DFT results

With r2SCAN, we obtain for the perfect screw dislocation in GaAs in #216 (Burgers vector b = 1/2⟨110⟩, ξ = ⟨110⟩, lowest-energy core configuration among those tried, dipole supercell, d_core–core = 20 Å) (remark: not checked against measurements) a smallest bond angle (at the core) of 87 degrees, a largest bond angle (at the core) of 129 degrees, a lowest change in an atom's Voronoi volume from the bulk (at the core) of -4.1 % and a highest change in an atom's Voronoi volume from the bulk (at the core) of 8.8 %.